Simulation summary

silver magnesium aluminum telluride AgMg2AlTe4 [I-42m] by DFT-r2SCAN -> lattice thermal conductivity along the most conductive direction at room temperature (r2SCAN) 2.90 W/mK
orthorhombic Bi2WO6 [Pca21] by a fit to the RPA's screening (on r2SCAN's bands) -> range-separation parameter μ 1.35 Å⁻¹
titanium vanadium boride TiVB2 [Amm2] by DFT-r2SCAN -> bulk modulus K 247 GPa
Cd4OS3 [P-43m] by PBEsol, with the gap widened to HSE06's -> optical dielectric constant ε_∞ with the gap opened to match HSE06 5.7, static dielectric constant ε_0 with a scissor correction to the HSE06 gap 10.5
Nb2SiC [P63/mmc], (20-21) slab by DFT-r2SCAN -> surface energy σ 2.16 J m-2
magnesium zinc telluride MgZn2Te3 [Imm2], (130) slab by DFT-r2SCAN -> surface energy σ 0.45 J m-2
gallium nitride GaN by DFT-r2SCAN -> lattice thermal conductivity along the a axis at room temperature from the Boltzmann transport equation with r2SCAN 229.82 W/mK, lattice contribution to the thermal conductivity along b at room temperature (Boltzmann transport, r2SCAN meta-GGA) 229.82 W/mK, lattice thermal conductivity κ_L in the c direction at room temperature from the phonon BTE with the r2SCAN functional 232.45 W/mK, r2SCAN BTE mean free path Λ_50 at 50% thermal conductivity accumulation at room temperature 356.2 nm, directionally averaged lattice thermal conductivity κ_l at room temperature for a monoisotopic composition (Peierls–Boltzmann equation, r2SCAN) 314.80 W/mK, 4ph scattering rate Γ_4ph normalised by the total rate for heat-carrying modes at room temperature (BTE with r2SCAN force constants) 5.7 % [observed: thermal conductivity = 2 W/(cm K) (single crystal, 1e+18 carriers per cm³, in the basal plane, 298 K, n-type, laser flash), thermal conductivity = 225 W/(m K) (wurtzite, along c, low defect density, natural isotopes)]
Ga4As3N [P-43m] by DFT-r2SCAN -> enthalpy of formation -0.28 eV/atom
calcium copper silicide CaCu2Si2 [I4/mmm], (102) slab by DFT-PBEsol -> surface energy σ 1.34 J m-2
magnesium zinc oxide MgZn3O4 [Cm] by DFT-r2SCAN -> hydrostatic piezoelectric coefficient d_h 0.8 pC/N, maximum shear-mode piezoelectric charge coefficient 17.8 pC/N, maximum thickness-shear mode (TSM) coupling k² 17.3 %
scandium germanide Sc3Ge4 [Cmcm], wavelength: 633, thickness: 10 by PBEsol, for the best-conducting or the mean polarisation (remark: above a zero of ε1 at 0.65 eV that is too damped to count) -> lowest plasmon energy (best-conducting or mean polarization) 15.97 eV
Y5Ge2Bi2 [Cmce] by r2SCAN+rVV10 -> V/N 27.0 A^3/atom